{"compound": "cubic As4 Pb3", "space_group": "No. 215", "method": "r²SCAN", "density of states N(E) averaged over approximately EF ± 0.2 eV [states/eV per atom]": 0.109}
{"compound": "tetragonal Pd4 W1", "space_group": "No. 139", "method": "LDA", "remark": "doubtful", "density of states N(E) averaged over approximately EF ± 0.2 eV [states/eV per atom]": 1.002}
{"compound": "TiV4AlC2", "space_group": "P-6m2", "method": "WC", "density of states N(E) averaged over approximately EF ± 0.2 eV [states/eV per atom]": 0.929}
{"compound": "orthorhombic Ni1 Pt3 Ta6", "space_group": "No. 38", "method": "HSE12s", "density of states N(E) averaged over approximately EF ± 0.2 eV [states/eV per atom]": 0.629}